Simulation summary

cubic Nb₂InBaO₆ [Fm3̄m]; r2SCAN; net magnetization 0.00 μB per atom
trigonal Hf₄C₃F₂ [P3̄m1]; r²SCAN+D4, with independent particles; film extinction coefficient at 248 nm 1.36; thin-film refractive index (n) at λ = 248 nm 2.35